[PBE] Mn3AgN in No. 115, -1.5% biaxial strain in the (001) plane: net magnetic moment μ = 0.00 μ_B/atom
[r2SCAN] Nd2CuS4 in I4/mmm: net magnetic moment μ = 0.87 μ_B/atom
[PBE] Gd3CSb in Pm-3m: net magnetic moment μ = 4.29 μ_B/atom
[HSE06] RuFeCl6, two-dimensional crystal (remark: doubtful): net magnetic moment μ = 0.50 μ_B/atom
[LDA] ZrV in No. 65 (remark: doubtful): net magnetic moment μ = 0.00 μ_B/atom
[LAK] V2RuFe in P4/mmm, -0.8% biaxial strain in the (100) plane (remark: doubtful): net magnetic moment μ = 0.24 μ_B/atom
[PBEsol] Mn6AgZnN2 in No. 123, +2.4% uniaxial strain along [100]: net magnetic moment μ = 1.08 μ_B/atom
[r2SCAN] dichromium nitride in No. 162, on the lattice of Ta2N: net magnetic moment μ = 1.34 μ_B/atom
[rev-vdW-DF2] SnReSe4 in No. 164, at 1.5 GPa: net magnetic moment μ = 0.15 μ_B/atom
[rev-vdW-DF2] pyrochroite MnH2O2 in No. 164 (remark: not the ground state): net magnetic moment μ = 1.00 μ_B/atom
[PBEsol] Co3PdB2 in Fmm2, +3% uniaxial strain along [001], other dimensions held: net magnetic moment μ = 0.50 μ_B/atom
[PBE+U] SrCa3Mn2O8 in No. 99: net magnetic moment μ = 0.00 μ_B/atom
[WC] α-cobalt in No. 194, -1.6% biaxial strain in the (0001) plane: net magnetic moment μ = 1.58 μ_B/atom [measured: unstrained Co (P63/mmc): saturation moment per atom = 1.7 μB (0 K)]
[PBEsol] ScAu2FeO4 in No. 12, +1% biaxial strain in the (001) plane: net magnetic moment μ = 0.00 μ_B/atom
[PBE] CrSnF6 in No. 148, on the lattice of CuSnF6: net magnetic moment μ = 0.45 μ_B/atom
[PBE] ScCrH2 in No. 47, on the lattice of ScVH2: net magnetic moment μ = 0.49 μ_B/atom
[PBEsol] D03 Fe3Ga in Fm-3m: net magnetic moment μ = 1.48 μ_B/atom
[vdW-DF-cx] MnVP2 in No. 164: net magnetic moment μ = 0.38 μ_B/atom
[LDA] MnVS4 in P-6m2: net magnetic moment μ = 0.14 μ_B/atom
[r2SCAN] MnHg2F6 in No. 136: net magnetic moment μ = 0.55 μ_B/atom
[PBE] HfCoGe in Pnma: net magnetic moment μ = 0.00 μ_B/atom
[PBE] VFe2Be in No. 225: net magnetic moment μ = 0.21 μ_B/atom
[PBE+U] FeV2O5 in Cmcm: net magnetic moment μ = 0.75 μ_B/atom
[revPBE] CrN in I4/mmm, -0.8% uniaxial strain along [110]: net magnetic moment μ = 0.00 μ_B/atom
[PBEsol] CrTiHfN3 in I4mm: net magnetic moment μ = 0.35 μ_B/atom
[PBEsol] SrY2CoO5 in No. 71, spins alternating (110) planes: net magnetic moment μ = 0.00 μ_B/atom
[r2SCAN] hcp nickel in No. 194: net magnetic moment μ = 0.68 μ_B/atom [measured: Ni (Fm-3m): saturation moment per atom = 0.606 μB (extrapolated to 0 K)]
[PBE] Cu3ZnO4 in Imm2: net magnetic moment μ = 0.12 μ_B/atom
[PBE+U] KLiMn3O7 in No. 69: net magnetic moment μ = 0.75 μ_B/atom
[PBEsol] L10 NiPd in No. 123, P4/mmm order with 67% unlike pairs: net magnetic moment μ = 0.51 μ_B/atom
[LDA] α-manganese sulfate, -0.75% biaxial strain in the (100) plane: net magnetic moment μ = 0.83 μ_B/atom
[PBE] L12 MnNi3, -2.25% biaxial strain in the (001) plane: net magnetic moment μ = 1.22 μ_B/atom [measured: unstrained MnNi3 (Cu3Au type, Pm-3m): saturation moment per atom = 1.1 μB (0 K, ordered)]